First-principles data

[r2SCAN] rhombohedral V2WCr6 [#148]: calculated Eg (with SOC) = 0.00 eV
[r2SCAN+rVV10] triclinic C6H18MnN4Se3Sn [#2]: electron effective mass at 6° from the b axis = 0.62 m_e, electron effective mass at 12° from the a axis = 5.5 m_e, electron m* at 2° relative to the a–b plane normal = 45 m_e
[r2SCAN+rVV10] triclinic C10H8BrN3O2 [#2]: formation energy per atom = -0.03 eV/atom
[r2SCAN+U] tetragonal LiCoInF6 [#102]: ⟨q_Bader⟩(Li) = 0.93 e, ⟨q_Bader⟩(Co) = 1.56 e, ⟨q_Bader⟩(In) = 2.20 e, ⟨q_Bader⟩(F) = -0.78 e
[r2SCAN+rVV10] orthorhombic Rb2AgBi [#63]: ⟨q_Bader⟩(Rb) = 0.71 e, ⟨q_Bader⟩(Ag) = -0.35 e, ⟨q_Bader⟩(Bi) = -1.07 e
[r2SCAN] tetragonal LaCu2Sn2 [#139]: σ_abs/V for a small spherical nanoparticle in water at λ = 400–700 nm = 15 μm²/μm³, σ_abs/V for a small spherical nanoparticle in water at λ = 700–1350 nm = 6.6 μm²/μm³
[r2SCAN] rhombohedral YSF [#166]: nearest-neighbour Y–F distance = 2.33 Å, nearest-neighbour Y–S distance = 2.73 Å
[r2SCAN] tetragonal Ca2Rh4ZnSn3 [#115]: shear elastic modulus = 24.5 GPa, E = 68.4 GPa, lateral contraction ratio ν = 0.39, theoretical density = 7.40 g/cm^3, B = 105 GPa, universal anisotropic index = 0.45